{"compound": "triclinic PbLu15W7TcO48", "space_group": "P1, No. 1", "method": "r2SCANh", "ρ [g/cm3]": 9.67}